Calculated properties

AuIn (P4/mmm, #123), (110) slab, film 10.4 angstroms in thickness by WC (remark: doubtful: it includes the strain energy of another functional's geometry) → surface energy per unit area 0.45 J m-2
HfTi3O8 (Cm, #8), substitutional nitrogen impurity at the oxygen site (site 1 of 8), 1/24 substitution by DFT-PBEsol → lattice parameter a 12.48 Å, b-axis lattice constant 3.794 Å, c-axis length 6.639 Å, doped-site bond distance d_avg, averaged over the 3 nearest neighbours 2.011 Å, relative change in volume per atom 0.594 %